r²SCAN predicts that Ni3GeS4 (Pc, monoclinic) has a formation energy of -0.38 eV/atom.
SevenNet-l3i5 (machine-learned potential) gives Cd4MnPd5 (P4/mmm, tetragonal) (remark: not the ground state) a formation energy of -0.36 eV/atom.